Computed values

At the r2SCAN+D3(BJ)-ATM level, the (0001) surface of Ag3ZnIn3 (P63/mmc) (11.1 Å film) shows a density of states within about 0.2 eV of the Fermi level of 0.390 states/eV per atom.